{"compound": "single platinum atom substituted into the tungsten lattice 4.4 Å beneath the (110) face", "method": "rev-vdW-DF2", "vertical offset of Pt above the highest atoms of the clean substrate [Å]": -4.44, "off-site displacement of Pt [Å]": 0.02, "closest platinum–tungsten contact distance [Å]": 2.77, "Bader charge on Pt [e]": -1.14, "maximum relaxation distance of any host atom [Å]": 0.05}
{"compound": "Pt in place of one Si atom 2.5 Å below the Si-terminated tetragonal WSi2(112) surface", "method": "rev-vdW-DF2", "remark": "metastable, as a structure with a displaced host atom lies over 1 eV lower", "vertical offset of Pt above the highest atoms of the clean substrate [Å]": -2.29, "off-site displacement of Pt [Å]": 0.28, "closest platinum–silicon contact distance [Å]": 2.45, "closest platinum–tungsten contact distance [Å]": 2.63, "Bader charge on Pt [e]": -1.17, "maximum relaxation distance of any host atom [Å]": 0.57}
{"compound": "Pt in place of one Ti atom 1.3 Å below the Si-terminated C49-TiSi2(021) surface", "system": "axes a < c < b, Pt relaxes off the site", "method": "rev-vdW-DF2", "remark": "the real surface would probably be partly covered by its own adatoms", "vertical offset of Pt above the highest atoms of the clean substrate [Å]": -0.22, "off-site displacement of Pt [Å]": 1.29, "closest platinum–silicon contact distance [Å]": 2.37, "Bader charge on Pt [e]": -1.19, "maximum relaxation distance of any host atom [Å]": 0.93}
{"compound": "Pt in place of one Al atom 4.2 Å below the Al/Ni-terminated NiAl(110) surface", "method": "rev-vdW-DF2", "vertical offset of Pt above the highest atoms of the clean substrate [Å]": -4.16, "off-site displacement of Pt [Å]": 0.01, "closest platinum–nickel contact distance [Å]": 2.62, "closest platinum–aluminum contact distance [Å]": 2.78, "Bader charge on Pt [e]": -1.32, "maximum relaxation distance of any host atom [Å]": 0.15}